DFT-HSE06 run on HfZrMo2Si2 (Pmn21) (remark: doubtful: it includes the strain energy of another functional's geometry) finished: energy of mixing ΔE_mix (reference states: HfMoSi and ZrMoSi, both in space group Pnma) = 0.151 meV/atom
r2SCAN+SOC run on Hf3ZrMo4Si4 (Pm) (remark: doubtful: it includes the strain energy of another functional's geometry) finished: energy of mixing ΔE_mix (reference states: HfMoSi and ZrMoSi, both in space group Pnma) = 0.790 meV/atom